Compound	Case	Method	Remark	Quadrupole coupling C_Q of ¹⁷O [MHz]
a-InGaZnO4 cooled at a rate of 3 × 10¹² K/s	O atom (bonded to 3 In and 1 Ga; 3.63 Å from the defect) at interstitial H (charge -1; as a hydroxyl; nearest metals Ga at 2.4 Å, In at 2.5 Å, Zn at 2.6 Å, In at 2.6 Å and Ga at 3.5 Å)	LAK on r2SCAN geometries	such values missed their lab check; a learned potential made the glass; metals trap two of the electrons, and in HSE06 such forms are almost never as stable as charge +1; includes a lasting rearrangement of the glass	2.38